Crystal	Space group	Method	Remark	Mixing enthalpy with respect to Pmm2 Pt2PdAu and Pmm2 Ni2PdAu [meV per atom]
AuPdPtNi	Cm, No. 8	PBE	doubtful	-22.69